{"compound": "initially clean GaAs(110) after adsorption of 13.3 F atoms per nm²", "system": "1.35 nm² cell", "method": "r2SCAN+rVV10", "remark": "a rebuilt layer, which a real surface needn't reach", "back bonds broken per computational cell": 18}
{"compound": "initially clean ZrN(100) after adsorption of 1.2 O atoms per nm²", "system": "0.84 nm² cell", "method": "r2SCAN+rVV10", "remark": "a rebuilt layer, which a real surface needn't reach", "back bonds broken per computational cell": 1}
{"compound": "hexagonal La2O3(0001) with 1.7 HBr nm⁻² adsorbed on the initially clean surface", "system": "1.20 nm² cell", "method": "r2SCAN+rVV10", "back bonds broken per computational cell": 0}
{"compound": "clean Ag(111) surface after uptake of 4.6 O atoms/nm²", "system": "0.86 nm² cell", "method": "r2SCAN+rVV10", "remark": "a rebuilt layer, which a real surface needn't reach", "back bonds broken per computational cell": 3}
{"compound": "clean Ru(10-10) surface after uptake of 8.7 Br atoms/nm²", "system": "0.92 nm² cell", "method": "r2SCAN+rVV10", "remark": "r2SCAN+rVV10's magnetism here may be an artefact", "back bonds broken per computational cell": 0}
{"compound": "clean Rh(100) surface after uptake of 13.9 I atoms/nm²", "system": "1.15 nm² cell", "method": "r2SCAN+rVV10", "remark": "a rebuilt layer, which a real surface needn't reach; its electronic state is in doubt; r2SCAN+rVV10's magnetism here may be an artefact", "back bonds broken per computational cell": 16}
{"compound": "clean Ir(111) surface after uptake of 11.8 O atoms/nm²", "system": "0.76 nm² cell", "method": "r2SCAN+rVV10", "remark": "a rebuilt layer, which a real surface needn't reach", "back bonds broken per computational cell": 5}
{"compound": "HBr/SnO2(110) (rutile, 7.0 molecules nm⁻² adsorbed on the clean surface)", "system": "1.29 nm² cell", "method": "r2SCAN+rVV10", "remark": "a rebuilt layer, which a real surface needn't reach; sensitive to the slab's thickness", "back bonds broken per computational cell": 6}
{"compound": "Si(111)(2×2) + 1.3 Br/nm², adsorbed on the bare adatom–rest-atom surface", "system": "1.53 nm² cell", "method": "r2SCAN+rVV10", "back bonds broken per computational cell": 0}
{"compound": "(010) surface of NiSi (indexed in Pnma with b as the shortest axis), initially clean, following adsorption of 0.9 oxygen atoms per nm²", "system": "1.13 nm² cell", "method": "r2SCAN+rVV10", "remark": "a rebuilt layer, which a real surface needn't reach; the starting surface has a lower form", "back bonds broken per computational cell": 8}
{"compound": "initially bare diamond(100), with symmetric dimers (2×1), after adsorbing 4.0 Cl per nm²", "system": "1.01 nm² cell", "method": "r2SCAN+rVV10", "remark": "r2SCAN+rVV10's magnetism here may be an artefact", "back bonds broken per computational cell": 0}
{"compound": "W(110) + 0.5 ML O (2×1, 3-fold hollow) + 14.2 Cl(ads) per nm²", "system": "1.13 nm² cell", "method": "r2SCAN+rVV10", "remark": "a rebuilt layer, which a real surface needn't reach", "back bonds broken per computational cell": 19}
{"compound": "initially bare WO3(001) (monoclinic phase) + 0.9 HF/nm² adsorbed", "system": "1.08 nm² cell", "method": "r2SCAN+rVV10", "back bonds broken per computational cell": 0}
{"compound": "α-quartz SiO2(10-10) with 7.6 vicinal silanols per nm², after adsorbing 1.5 HCl per nm²", "system": "1.31 nm² cell", "method": "r2SCAN+rVV10", "back bonds broken per computational cell": 0}